## RbMg6(BF4)F12 [P-1]
DFT (r2SCAN) results
formation energy: -3.65 eV per atom